Computed values

- the aqueous cleavage of the Si-H bond of Si(OSiH3)3-H (a cluster model of silicon's native oxide) by F⁻, 3 further explicit waters, etchant at 1 mol/L, associative path: DLPNO-CCSD(T)/CBS//B3LYP-D4 plus ωB97M-V/SMD solvation (remark: this method missed its lab check) reactant-complex free energy at 25 °C, referenced to the free reactants 51.0 kJ/mol, ΔG(INT) vs. separated reactants (adduct, 25 °C) 34.2 kJ/mol, Gibbs energy of the second transition state relative to the separated reactants (Si-O forms, Si-H breaks and 2 H transfers, 25 °C) 91.6 kJ/mol, ΔG_PC relative to isolated reactants (T = 25 °C) -53.2 kJ/mol
- CoOBr + Br⁻ channel of DEA to gaseous CoOBr2: B2GP-PLYP-D3(BJ)//ωB97X-D3(BJ) (remark: not checked against measurements; the double hybrid and the other functionals disagree) thermochemical threshold E_th(0 K) -2.89 eV
- CuNi2Ti (Pmmn), r2SCAN-optimized geometry with lattice parameters a < c < b: r2SCAN + Boltzmann transport with a constant mean free path (remark: this method missed its lab check; so anisotropic that a polycrystal's value can lie far from the mean) apparent carrier concentration from the magnitude of the mean Hall coefficient at 295 K 7.45 ×10²² cm⁻³, Hall mobility at 295 K divided by the mean free path in nm 0.713 cm² V⁻¹ s⁻¹
- alpha-quartz SiO2 (P3221), interstitial Ag, charge +2, spin 1/2, about C2 symmetry, nucleus: O with 2 Si at 1.69 Å and 1 Ag at 2.06 Å, 2.06 Å from the atom with the most spin, mean of 2 alike: HSE06 smallest-magnitude principal value of the ¹⁷O hyperfine tensor -18.6 MHz, principal component of A(¹⁷O) with the second-largest magnitude -18.8 MHz, ¹⁷O A-tensor eigenvalue of largest magnitude -87.8 MHz, core-polarization contribution to the ¹⁷O isotropic hyperfine coupling constant 18.5 MHz
- an isolated pair of neutral Ti and I atoms, lowest electronic state found, relative to the separate atoms: scalar-relativistic CCSD(T) (remark: not checked against measurements) energy relative to the separated atoms at R = 1.5 Å 25.26 eV, energy relative to the separated atoms at R = 1.6 Å 16.20 eV, energy relative to the separated atoms at R = 2.2 Å -1.619 eV, energy relative to the separated atoms at R = 2.4 Å -2.642 eV
- amorphous In-Ga-Zn oxide (In:Ga:Zn = 2:1:2), O atom (neighbours Ga at 1.87 Å (which has 5 O), Zn at 1.92 Å (4 O), Zn at 1.98 Å (5 O); 3.32 Å from the defect) at an O vacancy (charge +1; the missing O was bonded to 1 In and 3 Zn; nearest metals In at 2.2 Å, Zn at 2.2 Å, Zn at 2.3 Å, Zn at 2.5 Å and Zn at 3.7 Å): HSE06 on r2SCAN geometries (remark: not checked against measurements; a learned potential made the glass; it may ionize in a larger cell; this form is never the stable one in HSE06) A_iso(¹⁷O) -46.2 MHz, smallest-magnitude principal value of the ¹⁷O hyperfine tensor -40.9 MHz, principal value of A(¹⁷O) with the second-largest magnitude -40.9 MHz, ¹⁷O hyperfine tensor eigenvalue of greatest magnitude -56.8 MHz
- titanium diboride (P6/mmm), H at a vacancy trap on the B sublattice, hydrogen uptake from gaseous H2 at a site bordered by 1 B, counting the cost of creating the vacancy by moving one B to its elemental phase: r2SCAN (remark: not checked against measurements) dissolution energy neglecting zero-point vibrations 3.05 eV, E_sol (with ZPE) 3.11 eV
- scandium trialuminide (Pm-3m), rhodium incorporated on the aluminum sublattice (RhAl): PBEsol on r2SCAN geometries (remark: not checked against measurements) Rh impurity formation energy, referenced to bulk Rh and bulk Al -1.20 eV
- neutral Cl atom interacting with a neutral Y atom in vacuum, unrestricted formalism, lowest electronic state obtained: scalar-relativistic PBE0 (remark: unlike r2SCAN's) net number of unpaired electrons at 1 Å 2, net number of unpaired electrons at 1.1 Å 2, net number of unpaired electrons at 1.3 Å 0.00
- gas-phase ion-pair formation e⁻ + SiMe3 → SiMe2⁺ + CH3⁻ + e⁻: r2SCAN-D4//ωB97X-D3(BJ) (remark: not checked against measurements) thermochemical threshold E_th(0 K) 10.41 eV
- otherwise clean GaN(11-20), reaction H2O(g) + H* → OH* + H2(g) (exchange with a surface group; the molecule's H atom bonds to the surface group's H atom, and the rest of the molecule stays on the surface) at a surface Ga atom, computational cell spanning 1.14 nm^2: HSE06-D3(BJ)//r2SCAN+rVV10 (remark: not checked against measurements; the barrier may be largely the molecule's release from another site) activation energy from the adsorbed state 1.90 eV, transition-state energy relative to the separated reactants 0.22 eV, backward activation energy from the adsorbed product complex 0.83 eV
- aqueous SiH2(OH)-Ge(GeH3)3 + HF2⁻ reaction (Si–Ge cleavage, SiGe cluster model), plus 3 explicit H2O, etchant conc. 1 M, proceeding associatively: ωB97M-V/SMD//B3LYP-D4 (remark: this method missed its lab check) relative electronic energy of the pre-reactive complex (separated reactants set to zero) -41.9 kJ/mol, relative electronic energy of TS1 (Si–F formation and 2 H transfers, separated reactants taken as zero) -11.1 kJ/mol, electronic energy of intermediate 1 (adduct) referenced to the infinitely separated reactants -37.8 kJ/mol, electronic energy of IM2 (bond cleaved, new group attached to the centre) with respect to the isolated reactants -57.8 kJ/mol, third-step (H transfer) transition-state electronic energy relative to the reactants at infinite separation -43.7 kJ/mol, E_el(product complex) − E_el(separated reactants) -153.3 kJ/mol
- amorphous In-Ga-Zn oxide (In:Ga:Zn = 4:2:3), In atom (with a share of the trapped electrons; neighbours O at 2.05, 2.18, 2.25, 2.29 and 2.35 Å; nearest metal In at 2.99 Å; 1.94 Å from the defect) at an O vacancy (charge 0; the missing O was bonded to 3 In and 1 Zn; nearest metals In at 1.9 Å, In at 2.2 Å, Zn at 2.3 Å, In at 2.3 Å and Zn at 3.2 Å): HSE06 on r2SCAN geometries (remark: such values missed their lab check, which had only other elements; a learned potential made the glass; it may ionize in a larger cell) indium-115 quadrupolar coupling C_Q -237 MHz, electric field gradient asymmetry parameter 0.66
- diamond cubic Si (Fd-3m), S on Si's site next to interstitial O, charge +1, spin 1/2, about C1 symmetry, nucleus: Si with 4 Si at 2.35 to 2.36 Å, 3.64 Å from the atom with the most spin: DD-PBE0 on HSE06 geometries (remark: the isotropic part lacks core polarization) ²⁹Si a_iso -30.9 MHz, b(²⁹Si) (A∥ = a + 2b) -2.49 MHz
- gas-phase dissociation CoMe(CO)4⁻ (rearranged) → CoMe(CO)3⁻ + CO: ωB97M-V//ωB97X-D3(BJ) (remark: not checked against measurements; the double hybrid and the other functionals disagree) energy of dissociation at 0 K 0.56 eV
- amorphous organosilicate dielectric (SiCOH) averaging 0.67 methyl groups per silicon atom (simulated as Si27C18O45H54), one Ne atom: r2SCAN+rVV10 (remark: not checked against measurements; the glass is a bond-switching model; in some cells a lower path may be missing, or the top is approximate, as no saddle converged) median activation energy of permeability for 5 model cells (peak of the lowest-barrier path across the glass, gas-phase reference) 0.02 eV, activation energy for permeation with ZPE correction (peak of the most favourable route through the glass, measured from the free gas, median across 5 cells) 0.03 eV, activation energy for diffusion, from the most stable site to the top of the easiest path through the glass (median of 5 cells) 0.16 eV, diffusion barrier including zero-point energy, from the lowest-energy site to the top of the easiest path through the glass (median over 5 cells) 0.17 eV
- carbon-depositing step CCO* → CO* + C* on the (211) face of rhodium: r2SCAN+rVV10//rev-vdW-DF2 (remark: not checked against measurements; the slab's lower magnetic state isn't used) Δ_rE for separately adsorbed species -1.08 eV
- an isolated pair of neutral Si and W atoms, lowest electronic state found, classical scattering by the repulsive part of the potential, by centre-of-mass energy: scalar-relativistic MP2 (remark: not checked against measurements; less sure, as one determinant describes the pair poorly) cross section for momentum transfer at an energy of 100 eV 3.93 Å², cross section for momentum transfer at an energy of 300 eV 2.42 Å²
- an isolated pair of neutral Na and Xe atoms, lowest electronic state found, relative to the separate atoms: scalar-relativistic Hartree-Fock (remark: not checked against measurements) energy relative to the separated atoms at R = 1.2 Å 52.56 eV, energy relative to the separated atoms at R = 1.3 Å 38.20 eV, energy relative to the separated atoms at R = 1.4 Å 28.29 eV, energy relative to the separated atoms at R = 1.5 Å 21.07 eV, energy relative to the separated atoms at R = 1.6 Å 15.67 eV, energy relative to the separated atoms at R = 1.8 Å 8.543 eV
- amorphous SiBCN with 8 at.% H (Si28B24N54C8H10 model), reaction Si-C + HBr → Si-Br + H-C of one molecule with one Si-C bond, at one 1.89 Å bond picked for a low transition state and as typical, with the attacked Si bonded to 2 N and 2 C, and the leaving C to 1 B and 3 Si at angles of 81°, 103° and 115° to the bond: r2SCAN+rVV10 (remark: the glass is a bond-switching model; other bonds change too; this glass's gap and easiest reactions may be those of defects; the molecule splits at another bond first) ZPE(products) − ZPE(free reactant molecule) − ZPE(empty glass) 0.15 eV
- wurtzite Al0.75Sc0.25N with Zr on 6.25% of the cation sites and compensating vacancies on 2.08% of the cation sites, (0001) film at +1% biaxial strain, one quasi-random Al32Sc12Zr3N48 cell, single domain: PBEsol (remark: not checked against measurements) piezoelectric tensor element e33 3.25 C/m², piezoelectric tensor element e31 -0.70 C/m², piezoelectric tensor element e15 -0.16 C/m², e31,f -3.09 C/m²
- Ta(CO)4 on N-terminated ε-TaN(10-11): RPBE//rev-vdW-DF2 (remark: the same calculation in rev-vdW-DF2 missed its lab check) energy of formation from Ta(s), CH4(g), H2O(g) and H2(g) 5.55 eV
- normally bonded Si-Si pair close to the interface in SiO2-on-Si(001) model 2, 1.9 Å into the Si from interface 1, total charge 0, reaction: Si-Si + H2 → Si-H + H-Si: r2SCAN (remark: one path at one site in one model; not checked against measurements) IS energy referenced to the separated reactants, neutral site and gas-phase H2 0.09 eV, transition-state energy relative to the isolated neutral site and gas-phase H2 1.93 eV, FS energy referenced to the separated reactants, neutral site and gas-phase H2 0.03 eV
- amorphous Si3N4 with 4.3 NH2 and 4.3 NH per nm², reaction N-H* + SiMe3Cl → N-SiMe3* + HCl (SiMe3Cl = chlorotrimethylsilane), 1.16 nm² cell: HSE06-D3(BJ)//r2SCAN+rVV10 (remark: r2SCAN+rVV10 missed its lab check on barriers; its edge-sharing tetrahedra may be unusually reactive; one patch of a glass that a learned potential made; the slab has a lower form) activation barrier from the adsorbed state 0.91 eV, transition-state energy relative to the separated reactants 0.25 eV